DFT results

Calculations on the (001) surface of La5Ga2Bi in I4/mcm with RPBE yield a non-dissociative CO₂ adsorption energy with the RPBE functional of -2.38 eV.
Calculations on the (001) surface of TiV3 in P4/nmm with RPBE yield a non-dissociative CO₂ adsorption energy with the RPBE functional of -3.06 eV.